Computed values

Crystal & Space group & Theory & N(EF) [per eV per atom] \\
\hline
CaHfSb2 & R-3m, No. 166 & r²SCAN+rVV10 & 0.18 \\
Li7FeN4 & P2_1/m, No. 11 & r2SCAN & 0.17 \\